PBEsol at r²SCAN's lattice run on cuprite cuprous oxide, Zn–H complex (Zn_Cu–H_i), charge 0, C1 but nearly Cs symmetry (remark: the structure may be metastable in r2SCAN) finished: H–Zn bond length at the defect = 1.641 Å